Simulation summary

At the r²SCAN+U level, orthorhombic NiAlBO4 [Pnma] shows a net magnetic moment μ of 0.00 μ_B/atom. At the PBE level, FeCo$_2$Si$_2$ [I4/mmm, No. 139] shows a net magnetic moment μ of 0.00 μ_B/atom. At the r2SCAN level, Sm$_2$O$_3$ [P6$_3$22, No. 182] (remark: 4f moments left out) shows a net magnetic moment μ of 0.00 μ_B/atom. At the PBE level, antiperovskite Tb$_3$InN (remark: 4f moments left out) shows a net magnetic moment μ of 0.00 μ_B/atom. At the r²SCAN+rVV10 level, CaCdAs2 [P21/m] shows a net magnetic moment μ of 0.00 μ_B/atom. At the r2SCAN level, Sr$_2$AsF [P2$_1$/c, No. 14] shows a net magnetic moment μ of 0.00 μ_B/atom. According to HSE06, NaMnAs [P4/nmm, No. 129] has a net magnetic moment μ of 0.00 μ_B/atom. According to r²SCAN+rVV10, FeSbTe [P2$_1$/c, No. 14] has a net magnetic moment μ of 0.00 μ_B/atom. According to r²SCAN+U, Li$_2$Ag$_2$Cr$_5$O$_{10}$ [P-3m1, No. 164] (remark: the magnetic order is undecided) has a net magnetic moment μ of 0.42 μ_B/atom. According to r2SCAN, ThIr2C [P6222] has a net magnetic moment μ of 0.00 μ_B/atom. According to HSE06, TcO(SO$_4$) [C2/c, No. 15] has a net magnetic moment μ of 0.00 μ_B/atom. At the r2SCAN level, KCa$_2$CuO$_2$Cl$_3$ [P4/nmm, No. 129] shows a net magnetic moment μ of 0.00 μ_B/atom. According to r²SCAN+U, Co$_2$TeO$_6$ [P312, No. 149] has a net magnetic moment μ of 0.00 μ_B/atom. At the r2SCAN level, BeTe [P4$_2$/mnm, No. 136] shows a net magnetic moment μ of 0.00 μ_B/atom. At the r2SCAN level, CaAl$_2$Se$_4$ [Cccm, No. 66] shows a net magnetic moment μ of 0.00 μ_B/atom. According to r2SCAN, Co6NiIr [Fm-3m] has a net magnetic moment μ of 1.64 μ_B/atom. According to r2SCAN, V2AlC MAX phase [P63/mmc] has a net magnetic moment μ of 0.00 μ_B/atom. At the r2SCAN level, Sr$_2$LuNbO$_6$ [I4mm, No. 107] shows a net magnetic moment μ of 0.00 μ_B/atom. According to r2SCAN, Sr3BiN [Pm-3m] has a net magnetic moment μ of 0.00 μ_B/atom. According to PBE, LiCo6Ge2Si2P2 [P6/mmm] has a net magnetic moment μ of 0.00 μ_B/atom. According to HSE06, dolomite-type CaSn(BO$_3$)$_2$ has a net magnetic moment μ of 0.00 μ_B/atom. At the PBE level, KB$_2$O$_3$F [P6$_3$, No. 173] shows a net magnetic moment μ of 0.00 μ_B/atom. At the PBE level, CaZrN$_2$ [I4$_1$/amd, No. 141] shows a net magnetic moment μ of 0.00 μ_B/atom. At the r2SCAN level, BaAg$_2$Ge$_2$ [I4/mmm, No. 139] shows a net magnetic moment μ of 0.00 μ_B/atom. According to r²SCAN+rVV10, Cr2S3 [P-31c] (remark: the magnetic order is undecided) has a net magnetic moment μ of 0.00 μ_B/atom. According to r2SCAN, Ba$_2$ZnO$_2$Br$_2$ [I4/mmm, No. 139] has a net magnetic moment μ of 0.00 μ_B/atom. According to r2SCAN, La3Mn2Si2H4 [I4/mmm] has a net magnetic moment μ of 0.00 μ_B/atom. According to r²SCAN+rVV10, PbSnF$_8$ [I-4m2, No. 119] has a net magnetic moment μ of 0.00 μ_B/atom. At the PBE level, Li$_3$Ni$_2$Si$_3$ [Pn-3m, No. 224] shows a net magnetic moment μ of 0.00 μ_B/atom. At the r2SCAN level, Rb$_2$Hg$_2$MnS$_4$ [C2/c, No. 15] shows a net magnetic moment μ of 0.00 μ_B/atom. At the r2SCAN level, CeRhPd$_2$ [P4/mmm, No. 123] shows a net magnetic moment μ of 0.00 μ_B/atom. According to r2SCAN, CsScHfO$_4$ [I-4, No. 82] has a net magnetic moment μ of 0.00 μ_B/atom.